Calculated properties

BaSrZn2 (space group P4/mmm)
functional: HSE06 hybrid DFT
near-Fermi-level density of states (DOS, window half-width ≈ 0.4 eV): 0.662 states/eV per atom

Sc2AuAg3 (space group P4mm), Ga substituting for Au, 1 in 4
functional: DFT (PBEsol)
near-Fermi-level density of states (DOS, window half-width ≈ 0.4 eV): 0.338 states/eV per atom

UV2O6 (space group P-31m)
functional: HSE06 hybrid DFT
remark: doubtful
near-Fermi-level density of states (DOS, window half-width ≈ 0.4 eV): 0.280 states/eV per atom
spin polarization near the Fermi level: 100 %

Ta2AlC MAX phase (space group P63/mmc)
functional: revTPSS
near-Fermi-level density of states (DOS, window half-width ≈ 0.4 eV): 0.303 states/eV per atom